At the LDA level, the (11-20) surface of In2Ga2AlAs5 (R3m) (8.4 Å film) shows a valence band maximum below the vacuum level of 5.20 eV.
At the PBEsol level, a (100)-oriented KNa2AsO4 surface (#121) (thickness t = 8.6 Å) shows a valence band maximum below the vacuum level of 6.26 eV.
At the PBE level, the (010) surface of alpha-PbO2-type GeO2 (Pbcn) (13.5 Å film) shows a valence band maximum below the vacuum level of 7.71 eV.
At the PBE level, a (11-20)-oriented In2Ga2AlSb5 surface (#160) (thickness t = 6.8 Å) shows a valence band maximum below the vacuum level of 4.66 eV.